Calculated properties

LDA run on CuFe4AlSe8 (space group F-43m), on the lattice of CuCo4AlSe8 finished: magnetization M = 0.29 μ_B/atom